compound	case	functional	remark	result
polycrystalline fcc Al interconnect line with no liner	trench depth = 2 × width, 295 K, diffuse wall scattering, grains as long as the line is wide	LAK + a Boltzmann-Landauer line model	not checked against measurements; some of the line model's inputs missed their lab checks	R$_{line}$ per unit length at trench CD = 8 nm 947 Ω/μm; R$_{line}$ per unit length at trench CD = 10 nm 507 Ω/μm; R$_{line}$ per unit length at trench CD = 15 nm 166 Ω/μm; R$_{line}$ per unit length at trench CD = 20 nm 76.7 Ω/μm; R$_{line}$ per unit length at trench CD = 50 nm 7.43 Ω/μm
initial complex formed between AlH(CH$_{3}$)$_{2}$ and HCOOH in the gas phase before protolytic cleavage to AlH(HCOO)(CH$_{3}$) and CH$_{4}$	calculated as a singlet	ωB97X-D3(BJ)	-	S$_{rel}$ (298 K, 1 bar, separated reactants as zero) -171.1 J/(mol K); total Hirshfeld charge of the reactant 1 fragment -0.22 e
wz-AlN:Zn,Ta with 33.3% Zn and 16.7% Ta as percentages of all cation sites	zero external stress, single Al$_{24}$Zn$_{16}$Ta$_{8}$N$_{48}$ SQS cell, concerted ferroelectric switching via layered hexagonal geometry	GGA-PBEsol	not checked against measurements	activation barrier for ferroelectric switching 103.6 meV per formula unit; energy difference between the reversed and initial states at fixed dopant positions -13.3 meV per formula unit; P$_{sp}$ (half the switching charge along c) 117.2 μC cm⁻²
Si	substitutional nitrogen (NSi), charge 0, spin 1/2, about C3v symmetry, nucleus: Si with 3 Si at 2.32 Å, with the most spin	PBEsol on HSE06 geometries	the isotropic part lacks core polarization	²⁹Si isotropic hyperfine coupling constant -140 MHz; anisotropic HF interaction constant b for ²⁹Si (defined by A∥ = a + 2b) -44.5 MHz
α-cristobalite SiO$_{2}$(101) surface with 4.9 single silanol groups per nm²	band of the O-H stretch of weakly hydrogen-bonded OH bonded to Si (2 modes per cell) at the reacting site after the step O-H* + Si(nPr)Cl3 → O-SiCl3* + C3H8, in-plane cell area of 1.6 nm²	GGA-PBEsol	not checked against measurements; the product may have lower forms; rough, from few k-points	IR intensity per cell summed over both in-plane directions 960 km/mol
neutral complex [Ti(C$_{6}$H$_{6}$NO$_{6}$)(OH)(H$_{2}$O)] in water	distorted octahedral, singlet, ligand bound by 1 amine N and 3 carboxyl O; ligand, in any protonation state: nitrilotriacetate	ωB97M-V/SMD//B3LYP-D4 with no outer waters	-	E$_{HOMO}$ -10.424 eV; lowest unoccupied MO energy (orbital may be spatially diffuse) -0.549 eV; Gibbs energy of solvation in a continuum solvent -178.6 kJ/mol; μ 11.37 D
neutral complex [Ge(C$_{3}$H$_{3}$O$_{4}$)(OH)$_{3}$] in water	tetrahedral, singlet, ligand bound by 1 carboxyl O, protonated at carboxyl O; ligand, in any protonation state: malonate	ωB97M-V/SMD//B3LYP-D4 with no outer waters	-	E$_{HOMO}$ -11.036 eV; lowest unoccupied MO energy (orbital may be spatially diffuse) 0.509 eV; Gibbs energy of solvation in a continuum solvent -94.7 kJ/mol; μ 3.06 D
low-density a-InGaZnO$_{4}$ (ρ = 4.75 g/cm³)	O atom (bonded to 2 Ga and 1 Zn; 2.86 Å from the defect) at an O vacancy holding one H (charge -1; as H on metal; the missing O was bonded to 1 In, 1 Ga and 1 Zn; nearest metals In at 2.0 Å, Zn at 2.0 Å, Ga at 2.0 Å, Ga at 3.0 Å and Zn at 3.7 Å)	LAK on r2SCAN geometries	such values missed their lab check; a learned potential made the glass; it may ionize in a larger cell; metals trap two of the electrons, and in HSE06 such forms are almost never as stable as charge +1	¹⁷O quadrupole coupling C_Q (eQV_zz/h) 4.45 MHz